crystal  symmetry  case  theory  remark  result  measured
Ti3Si  Pm-3n  -  MS-B86bl  -  density of states within about 0.2 eV of the Fermi level 1.449 states/eV per atom  -
nickel gallium selenide (Ni5GaSe2)  I4/mmm  (001) plane strained biaxially by -3%  rVV10  -  density of states within about 0.2 eV of the Fermi level 0.515 states/eV per atom; energy relative to the unstrained cell 15.43 meV/atom; mean in-plane stress, positive in tension -5.920 GPa  -
TaRu  P4/mmm  +0.75% uniaxial strain along [001]  SG4  -  density of states within about 0.2 eV of the Fermi level 0.981 states/eV per atom; mean Fermi velocity 4.978 10⁵ m/s; energy relative to the unstrained cell 0.280 meV/atom; uniaxial stress, positive in tension 1.307 GPa  -
CaAg2PbSSe3  P1  -  r2SCAN  -  density of states within about 0.2 eV of the Fermi level 0.454 states/eV per atom  -
hafnium vanadium molybdenum nitride (HfVMo2N2)  Amm2  using the TiVMo2N2 cell parameters  HISS  -  density of states within about 0.2 eV of the Fermi level 0.403 states/eV per atom  -
intermetallic Cd6Cu  R-3  -  r2SCAN  -  density of states within about 0.2 eV of the Fermi level 0.261 states/eV per atom  -
Pt2S3  R-3m  at 1.5 GPa  MVS  -  density of states within about 0.2 eV of the Fermi level 0.200 states/eV per atom  -
intermetallic NbPt3  I4/mmm  (001) plane strained biaxially by +1.2%  AM05  doubtful: the average over energy may be far from the value at the Fermi level itself, and can even change the other way  density of states within about 0.2 eV of the Fermi level 0.517 states/eV per atom  -
AlTi2C MAX phase  P63/mmc  -  PBEsol  -  density of states within about 0.2 eV of the Fermi level 0.333 states/eV per atom; shear modulus (Hill average) 120.9 GPa; Young's modulus (Hill average) 284.2 GPa; elastic constant C11 320.6 GPa; elastic constant C12 65.77 GPa; elastic constant C13 64.45 GPa  shear modulus 119 GPa (MAX phase, hexagonal), Young's modulus 277 GPa (MAX phase)
copper beryllium selenide (CuBeSe2)  I-42d  uniaxial strain ∥ [110]: +1%  HSE06  -  density of states within about 0.2 eV of the Fermi level 0.501 states/eV per atom  -
Ta4Cr2C3  P3m1  -  PBEsol  doubtful: the average over energy may be far from the value at the Fermi level itself, and can even change the other way  density of states within about 0.2 eV of the Fermi level 0.386 states/eV per atom  -
zirconium chromium nitride (Zr4CrN5)  R-3m  -  TASK  -  density of states within about 0.2 eV of the Fermi level 0.299 states/eV per atom; spin polarisation near the Fermi level -5.02 %; largest spin moment on one atom 2.700 μB  -